DFT results

La2IrTa3O12(001) [P2_1, #4] / r²SCAN / surface formation energy 1.3 J m⁻²
InAs3O9 [R-3m], (0001) surface / r²SCAN+rVV10 / surface formation energy 1.2 J m⁻²
Zr3WOs3(3-2-12) [R-3, #148] / r²SCAN / surface formation energy 2.5 J m⁻²
Ti3Ga2N2(10-11) [P6_3/mmc, #194] / r²SCAN / surface formation energy 1.6 J m⁻²
Na3SbO [Cmc21], (131) surface / r²SCAN+rVV10 (remark: may be polar) / surface formation energy 0.5 J m⁻²
NdAl3C3(11-20) [R3m, #160] / r²SCAN+rVV10 / surface formation energy 2.0 J m⁻²
La2Bi4Al3Ir3O18(10-10) [P-3, #147] / r²SCAN (remark: perhaps lowered by a distortion) / surface formation energy 1.3 J m⁻²
WNiPd(001) [Pmmn, #59], no spin / r²SCAN / surface formation energy 2.5 J m⁻²